Mn2 Na3 O6 Pd1 in C2/m was studied in DFT (r2SCAN), where its largest spin moment on one atom equals 4.100 μB.